| Formula | Space group | Case | Method | Remark | Electron affinity (EA) [eV] |
|---|---|---|---|---|---|
| Janus SnSSe | - | isolated sheet, 1 layer | HSE06 hybrid DFT | doubtful | 4.88 |
| PbO | Pmn21, #31 | isolated sheet, 3 layers | HSE06@PBE | doubtful: the k-points may have missed a band edge, or a crossing of bands | 2.63 |